DFT results

Formula & Symmetry & Case & Functional & Remark & Result \\
\hline
Mg5 Sc4 & No. 139 & neutral magnesium monovacancy (next to 6 Mg and 6 Sc), calculated in a cell of 27 atoms & r²SCAN & doubtful: the average over energy may be far from the value at the Fermi level itself, and can even change the other way & density of states within about 0.4 eV of the Fermi level 0.949 states/eV per atom \\
RhPd2In4 & I4/mmm & neutral Pd vacancy, 28-atom cell & r²SCAN & - & density of states within about 0.4 eV of the Fermi level 0.463 states/eV per atom \\
Ba2LiAgCu2As4 & P-4m2 & - & PBEsol+D3(BJ) & - & density of states within about 0.4 eV of the Fermi level 0.379 states/eV per atom \\
Ga5 U3 & No. 65 & - & rVV10 & - & density of states within about 0.4 eV of the Fermi level 1.851 states/eV per atom; shear modulus (Hill average) 41.54 GPa; Young's modulus (Hill average) 108.9 GPa; Poisson's ratio (Hill average) 0.311 \\
Ga3 Mg1 Ni4 & No. 166 & - & LDA & - & density of states within about 0.4 eV of the Fermi level 0.479 states/eV per atom \\
Mn3Ru3ZnP4 & P-6m2 & B substituting for P (9-fold site), 1 in 12 & r2SCAN+rVV10 & - & density of states within about 0.4 eV of the Fermi level 0.384 states/eV per atom; spin polarisation near the Fermi level -7.52 %; net spin moment of the cell 28.56 μB; largest spin moment on one atom 3.275 μB \\
Fe8 Mo3 Nb1 & No. 156 & manganese atom occupying an iron lattice site (site 4 of 4), 1/24 substitution & HSE & - & density of states within about 0.4 eV of the Fermi level 0.383 states/eV per atom; spin polarisation near the Fermi level 20.12 %; net spin moment of the cell 66.53 μB; largest spin moment on one atom 2.966 μB \\
As3 Au1 La2 Rh4 & No. 115 & neutral rhodium self-interstitial, calculated in a cell of 30 atoms & r²SCAN & doubtful: the average over energy may be far from the value at the Fermi level itself, and can even change the other way & density of states within about 0.4 eV of the Fermi level 0.529 states/eV per atom \\
Ge11 Sn1 & No. 146 & - & PBEsol+D3 & - & density of states within about 0.4 eV of the Fermi level 0.085 states/eV per atom \\
ZrTi3Zn8 & P3m1 & neutral Ti vacancy (next to 1 Ti, 12 Zn and 3 Zr), 36-atom cell & HSEsol & - & density of states within about 0.4 eV of the Fermi level 0.369 states/eV per atom; spin polarisation near the Fermi level -5.03 %; net spin moment of the cell 14.92 μB; largest spin moment on one atom 1.468 μB \\
Au1 In1 Mg1 & No. 216 & cadmium atom occupying an indium lattice site, 1/16 substitution & HISS & doubtful & density of states within about 0.4 eV of the Fermi level 0.381 states/eV per atom \\
titanium aluminide (TiAl) & No. 156 & neutral aluminum on the titanium site (site 5 of 5), calculated in a cell of 40 atoms & GGA-PBEsol & - & density of states within about 0.4 eV of the Fermi level 0.868 states/eV per atom \\
Al6 Cu1 Ti7 & No. 10 & neutral aluminum monovacancy (site 3 of 3), calculated in a cell of 28 atoms & HSE & - & density of states within about 0.4 eV of the Fermi level 0.661 states/eV per atom \\
ordered Ta$_{0.5}$Nb$_{0.5}$MoS$_4$ & No. 25 & neutral sulfur self-interstitial, calculated in a cell of 24 atoms & LDA & - & density of states within about 0.4 eV of the Fermi level 0.229 states/eV per atom \\
Sb1 Y2 & No. 139 & silicon atom occupying an antimony lattice site, 1/10 substitution & r²SCAN & - & density of states within about 0.4 eV of the Fermi level 1.006 states/eV per atom \\
Mg2RuPt9 & P4/mmm & neutral B interstitial, 24-atom cell & HSE12s & - & density of states within about 0.4 eV of the Fermi level 0.619 states/eV per atom \\
T′-lanthanum cuprate & No. 139 & selenium atom occupying a copper lattice site, 1/5 substitution & r²SCAN & - & density of states within about 0.4 eV of the Fermi level 0.139 states/eV per atom \\
Ge2 Hf1 Ni2 & No. 139 & copper atom occupying a nickel lattice site, doped with 10% copper & rev-vdW-DF2 & - & density of states within about 0.4 eV of the Fermi level 0.536 states/eV per atom \\
MgAg2Ga5 & Pbam & - & mBEEF & - & density of states within about 0.4 eV of the Fermi level 0.327 states/eV per atom \\
Al4 Co1 Ru3 & No. 123 & platinum atom occupying a cobalt lattice site, 1/4 substitution & HSE & - & density of states within about 0.4 eV of the Fermi level 0.452 states/eV per atom \\
Mg4 Nb1 Rh5 & No. 123 & - & GGA-PBEsol & - & density of states within about 0.4 eV of the Fermi level 0.622 states/eV per atom \\
Y6RuIn2 & P-62m & neutral In-on-Y antisite (13-fold site), 54-atom cell & r²SCAN & - & density of states within about 0.4 eV of the Fermi level 1.001 states/eV per atom \\
ordered Hf$_{0.6}$Ti$_{0.4}$Se$_{1.8}$Te$_{0.2}$ & No. 156 & neutral hafnium monovacancy (site 1 of 3), calculated in a cell of 45 atoms & r2SCAN+SOC & - & density of states within about 0.4 eV of the Fermi level 0.347 states/eV per atom \\
anti-CdI2-type dititanium oxide & - & nitrogen atom occupying an oxygen lattice site, doped with 25% nitrogen & vdW-DF-cx & doubtful: the average over energy may be far from the value at the Fermi level itself, and can even change the other way & density of states within about 0.4 eV of the Fermi level 0.514 states/eV per atom \\
Cu4 Na1 S4 & No. 164 & neutral copper monovacancy (4-fold site), calculated in a cell of 36 atoms & r²SCAN & - & density of states within about 0.4 eV of the Fermi level 0.305 states/eV per atom \\
Ba1 Rh4 Sn6 & No. 121 & - & LDA & - & density of states within about 0.4 eV of the Fermi level 0.338 states/eV per atom \\
Zr2PS2 & R-3m & C substituting for S, 1 in 14 & rVV10 & - & density of states within about 0.4 eV of the Fermi level 0.292 states/eV per atom \\
La2Pd3Si3 & Pmmn & Ag substituting for Pd (site 1 of 3), 1 in 12 & GGA-PBEsol & - & density of states within about 0.4 eV of the Fermi level 0.594 states/eV per atom \\
Mn1 P1 Sr1 & No. 129 & - & GGA-PBEsol & - & density of states within about 0.4 eV of the Fermi level 0.689 states/eV per atom; spin polarisation near the Fermi level -28.54 %; largest spin moment on one atom 1.487 μB \\
C1 Ga1 V3 & No. 63 & - & SCAN & - & density of states within about 0.4 eV of the Fermi level 0.636 states/eV per atom \\
ordered Hf$_{0.5}$Ti$_{1.5}$C & No. 164 & neutral carbon monovacancy (next to 6 Ti), calculated in a cell of 36 atoms & r2SCAN+SOC & - & density of states within about 0.4 eV of the Fermi level 0.784 states/eV per atom \\
Mg5 Pt1 Y1 & No. 63 & calcium atom occupying a magnesium lattice site (10-fold site), 1/30 substitution & AM05 & - & density of states within about 0.4 eV of the Fermi level 0.499 states/eV per atom \\